[HSE06 on r²SCAN geometries] low-density amorphous structure of InGaZnO4 at 5.24 grams per cubic centimetre, O atom (of a hydroxyl; neighbours Ga at 1.84 Å (which has 4 O), Zn at 2.00 Å (4 O); H at 0.982 Å; 0.98 Å from the defect) at interstitial H (charge +1; as a hydroxyl; nearest metals Ga at 2.3 Å, Zn at 2.6 Å, Zn at 2.8 Å, Ga at 3.3 Å and In at 3.5 Å) (remark: such values missed their lab check; a learned potential made the glass): C_Q (e²qQ/h) of ¹⁷O = 7.70 MHz, EFG asymmetry parameter η = 0.50
[optB88-vdW on rev-vdW-DF2 geometries] α-quartz SiO2(0001) with 9.7 geminal silanols per nm², ordered monolayer of the aminosilane C15H35NOSi (O-H* + R-SiMe2(NMe2) → O-SiMe2R* + HNMe2, R = 11-hydroxyundecyl), 3.25 molecules per nm², 2 per cell (remark: this kind of calculation missed its lab check; such changes were mostly too negative): ΔΦ (vacuum level shift, no band bending) = -0.93 eV